| crystal | symmetry | system | theory | remark | result |
|---|---|---|---|---|---|
| pristine RuAl(110) | - | surface Ru atom (bonded to 6 Al and 4 Ru, and to 2 C of the adsorbate; 0.2 Å above the adsorbate-free surface's top heavy atom; one of 2 alike) beside intact adsorbed Cr(CO)6, adsorbed at a surface density of 1.00 × 10¹⁴ per cm² | PBEsol ΔSCF on r²SCAN+rVV10 geometries | its lab check passed, but had no case like this; its calibration, in a metal, may not carry over; at best metastable, as a reacted form is lower | EB(Ru 3d5/2) (EF = 0, calibrated to one experimental line) 279.20 eV |
| WC (tungsten monocarbide) | P6̄m2 | freestanding 1.77-nm-thick (101̄0)-oriented thin film, 14-atomic-layer slab, asymmetrically terminated, topmost layer C | PBEsol on rescaled r²SCAN geometries | this method missed its lab check on elements' work functions | work function Φ averaged over both faces 5.40 eV |
| an O vacancy with added H near the interface of amorphous HfO2 on amorphous InGa3Zn2O8 | - | 0.1 Å into the amorphous HfO2 from interface 2 | DFT-r2SCAN | one site in one model; the defect moves or rebonds away from this site; a lower structure may be missing; the passivant doesn't stay bonded at the defect; a nearby site is lower; a lower state of another sort isn't counted; not checked against measurements | binding energy relative to interstitial H 3.8 Å into amorphous HfO₂, bound positive, Fermi level at the amorphous InGa₃Zn₂O₈ valence band edge -1.11 eV; binding energy of H relative to interstitial H at 3.8 Å into the amorphous HfO₂, positive for bound, EF at the a-InGa₃Zn₂O₈ midgap -1.11 eV; Eb(H) referenced to H interstitial 3.8 Å inside a-HfO₂, bound > 0, EF = EC of a-InGa₃Zn₂O₈ -1.11 eV |
| gas-phase reaction SeH(iPr) → SeH2 + propene | - | - | PBE0-D3(BJ) | not checked against measurements | ΔH‡_298K for a single step 228.3 kJ/mol; one-step activation entropy at 298 K and 1 bar 8 J/(mol K) |
| an isolated pair of neutral Fe and Xe atoms | - | lowest electronic state found | scalar-relativistic r²SCAN | - | HOMO eigenvalue at an interatomic distance of 1.3 Å -4.70 eV; HOMO eigenvalue at an interatomic distance of 1.4 Å -4.18 eV; HOMO eigenvalue at an interatomic distance of 1.5 Å -3.83 eV; HOMO eigenvalue at an interatomic distance of 1.6 Å -3.56 eV; HOMO eigenvalue at an interatomic distance of 1.8 Å -3.16 eV; HOMO eigenvalue at an interatomic distance of 2 Å -3.52 eV |
| H₂O + I → HI + OH reaction with all species adsorbed on Al/Sc-terminated Al₃Sc(111) | - | - | r²SCAN+rVV10//rev-vdW-DF2 | the same calculation in rev-vdW-DF2 missed its lab check | Ea relative to separately adsorbed reactants 1.02 eV |
| In–O bond cleavage in In(OH)₂(H₂O)-OIn(OH)₂(H₂O) (a cluster model of In₂O₃) by HF₂⁻ in aqueous solution | - | 3 additional explicit water molecules, 1 M etchant, pathway in which the metal first binds the incoming group | PBE0-D3(BJ)/SMD//B3LYP-D4 | this method missed its lab check; the metal has fewer neighbors than in many solids, so may react far more easily than its film; the metal may hold too few waters; ωB97M-V's barriers on metals are below measured ones; forms with a further bridge, which can be much lower, were left out | largest free energy barrier at 25 °C measured from the reactants or any preceding minimum 28.6 kJ/mol; log10 k (Eyring, per bond, k in s⁻¹, 25 °C, 1 M etchant) 7.8 |
| interstitial O in a non-crystalline In-Ga-Zn mixed oxide (In:Ga:Zn = 5:1:3 by moles of metal) | - | at a site where it rests at charge 0 as a peroxide ion, with O bonded to Ga at 2.03 Å, Zn at 2.14 Å, In at 2.37 Å, and O bonded to Zn at 2.13 Å, Zn at 2.21 Å, In at 2.31 Å | DFT-r2SCAN | a learned potential made the glass; not checked against measurements, and a related check on crystals missed; a single hole may be bound too weakly; one site in one model | transition level ε(0/-1) measured down from the CBM 0.39 eV; transition level ε(-1/-2) measured down from the CBM 0.61 eV; transition level ε(0/-1) measured from the VBM 0.71 eV; transition level ε(-1/-2) measured from the VBM 0.49 eV |
| bare Cu(111) | - | reaction HfCp(NMe2)3 → C11H22HfN3* + H* (by C-H scission; HfCp(NMe2)3 = (cyclopentadienyl)tris(dimethylamido)hafnium) at a full inhibitor layer of pyrrole (bound by pyrrole → C4H4N* + ½ H2; 4.0 per nm²), less one molecule per cell,, 1.48 nm² cell, gas at 10 Pa | transition-state theory on r²SCAN+rVV10 | not checked against measurements; a product has no bond to the surface, and might desorb; with estimated vibrations | decadic logarithm of the reverse reaction rate constant, k in s⁻¹, at 250 °C 10.9 |
| gas-phase reaction Sc(NHMe)3 → ScH(NHMe)2 + HN=CH2 | - | - | CCSD(T)//PBE0-D3(BJ) | not checked against measurements; the saddle lies below the separated products | ΔH‡_298K for a single step 124.3 kJ/mol |
| SiH3(NMe2) adsorbed on fluorinated monoclinic HfO2(-111), with 18.3 F per nm² | - | coverage 0.76 per nm², intact | RPA@PBEsol//r²SCAN+rVV10 | not checked against measurements; the surface is metastable, as it has a lower form; a bond of the surface opens | ΔE_ads (negative means binding) -0.87 eV |
| gaseous InEt | - | name: ethylindium | ωB97M-V without VV10//ωB97X-D3(BJ) | not checked against measurements | mean static electronic polarisability 11.7 Å^3 |